Calculated properties

Crystal & Space group & System & Functional & Result \\
\hline
Ti$_{4}$SnTe$_{8}$ & R$\bar{3}$m, #166 & V$_\text{Ti}^{0}$ (site 2 of 2), 26-atom cell & r²SCAN & mean outward relaxation of the nearest neighbours around the defect 0.028 Å; displacement d$_{max}$ of the most displaced host atom 0.207 Å \\
RhCu3Ga3 & P63/m & - & PET-MAD-S 1.6 (machine-learned potential) & average volume per atom 13.1 Å3/atom \\